Computed values

harmonic transition-state theory on r²SCAN+rVV10//rev-vdW-DF2 gives the bond scission of adsorbed CH2NH2 that gives CH2NH* and H* on platinum (111) (remark: the same calculation in rev-vdW-DF2 missed its lab check on barriers) a log10 of the rate constant of the forward reaction in s⁻¹ at 200 °C of 0.9, a log10 of the rate constant of the forward reaction in s⁻¹ at 300 °C of 3.0, a log10 of the rate constant of the forward reaction in s⁻¹ at 400 °C of 4.5 and a log10 of the reverse rate coefficient in s⁻¹ per surface site at 300 °C, for unit coverages of the reacting species of 4.0.